a-Al$_2$O$_3$/a-SiO$_2$ interface with a nearby oxygen vacancy, 2.1 Å into the amorphous Al2O3 from interface 2, at a site bonded to 3 Al / DFT (r2SCAN) (remark: one site in one model; includes a wider rearrangement of the stack; not converged with the cell's size; a lower structure may be missing; the same calculation in HSE06 missed its lab check) / transition level above valence band of amorphous Al2O3 (+2/0): 2.27 eV
α-quartz SiO$_2$, As replacing Si complexed with As replacing Si, charge +1, spin 1/2, about C1 symmetry, nucleus: O with 1 Si at 1.64 Å and 1 As at 1.72 Å, 1.72 Å from the atom with the most spin / hybrid DFT (HSE06) (remark: this charge is never the stable one) / principal ¹⁷O hyperfine value (smallest in size): -71.2 MHz / principal ¹⁷O hyperfine value (middle in size): -71.9 MHz / principal ¹⁷O hyperfine value (largest in size): -96.5 MHz / core-polarization part of the isotropic ¹⁷O hyperfine coupling: 4.51 MHz
gas-phase dissociative ionization e⁻ + ZnPh2 → ZnPh⁺ + Ph + 2 e⁻ / r²SCAN-D4//ωB97X-D3(BJ) (remark: not checked against measurements) / thermochemical threshold energy at 0 K: 10.48 eV
reaction CNH* → NH* + C* on Si-terminated TiSi(210) (axes b < c < a) / harmonic transition-state theory on r²SCAN+rVV10//rev-vdW-DF2 (remark: the same calculation in rev-vdW-DF2 missed its lab check on barriers) / log10 of the forward rate constant in s⁻¹ (200 °C): 0.5 / log10 of the forward rate constant in s⁻¹ (300 °C): 2.7 / log10 of the forward rate constant in s⁻¹ (400 °C): 4.3
Ir(111), with a quarter layer of O in fcc hollows (2×2), surface Ir atom (bonded to 9 Ir, and to N of the adsorbate; 1.1 Å below the adsorbate-free surface's top heavy atom) beside intact adsorbed HNMe2, coverage 0.98 per nm² / r²SCAN ΔSCF on r²SCAN+rVV10 geometries (remark: its lab check passed, but had no case like this) / core-level Ir 4f7/2 binding energy (from the Fermi level, calibrated to one measured line): 60.48 eV / core-level Ir 4f7/2 binding-energy shift (relative to the substrate's own line): -0.33 eV / initial-state part of the Ir 4f7/2 shift (relative to the substrate's own line): -0.44 eV / final-state (screening) part of the Ir 4f7/2 shift (relative to the substrate's own line): 0.11 eV
amorphous SiOₓ with x = 1.5 (modelled as Si44O66), reaction Si-Si + HF → Si-F + H-Si of one molecule with one Si-Si bond, at one 2.33 Å bond picked for a low transition state, with the attacked Si bonded to 2 O and 2 Si, and the leaving Si to 2 O and 2 Si at angles of 101°, 111° and 122° to the bond / r²SCAN on r²SCAN+rVV10 geometries (remark: the same calculation in r2SCAN+rVV10 missed its lab check on reaction energies; the glass is a bond-switching model) / reaction energy (from the free gas and the empty glass, negative if favourable): -0.82 eV
the gas-phase dissociative ionization e⁻ + RuMeCl → RuMe⁺ + Cl + 2 e⁻ / r²SCAN-D4//ωB97X-D3(BJ) (remark: not checked against measurements; a ground state's spin is unsure) / thermochemical threshold energy at 0 K: 11.28 eV
CsCl-type LiTl, r2SCAN structure / DFT-PBEsol / product ρλ of resistivity and mean free path (constant mean free path): 8.58 ×10⁻¹⁶ Ω m²
vacuum-separated HfO$_2$ (110) slab containing 8 cation layers and constructed from the monoclinic structure (space group P21/c), bare / r²SCAN+rVV10 (remark: the same calculation in HSE06 missed its lab check; the k-mesh can miss a band edge) / ionisation energy (from the bulk band edge, mean of both faces): 6.19 eV
Al(CH$_3$)$_2$* + MoO$_2$Cl$_2$* → Al(CH$_3$)$_2$Cl* + MoO$_2$Cl* on Mo(111) / optB88-vdW//rev-vdW-DF2 (remark: this method puts whole depositions too far uphill) / reaction energy (each species adsorbed separately): -0.62 eV
amorphous In-Ga-Zn oxide (In:Ga:Zn = 1:3:2), Zn atom (neighbours O at 1.88, 1.91 and 2.20 Å; nearest metal Ga at 2.74 Å; 4.56 Å from the defect) at an O vacancy holding one H (charge 0; as H on metal; the missing O was bonded to 3 Ga; nearest metals Ga at 1.9 Å, Ga at 1.9 Å, Ga at 2.5 Å, Ga at 3.3 Å and Ga at 3.3 Å) / DFT (r2SCAN) (remark: not checked against measurements; a learned potential made the glass; the isotropic part lacks core polarization; this form is never the stable one in HSE06) / isotropic ⁶⁷Zn hyperfine coupling: 169 MHz / principal ⁶⁷Zn hyperfine value (smallest in size): 158 MHz / principal ⁶⁷Zn hyperfine value (middle in size): 164 MHz / principal ⁶⁷Zn hyperfine value (largest in size): 186 MHz
amorphous ternary oxide containing indium and gallium in a mole ratio of 3 to 1, O atom (bonded to 4 In; 3.85 Å from the defect) at an O vacancy (charge +2; the missing O was bonded to 2 In and 2 Ga; nearest metals In at 2.2 Å, Ga at 2.4 Å, In at 2.5 Å, Ga at 2.6 Å and Ga at 3.4 Å) / HSE06 on r²SCAN geometries (remark: such values missed their lab check; a learned potential made the glass; includes a lasting rearrangement of the glass) / quadrupole coupling C_Q of ¹⁷O: -1.62 MHz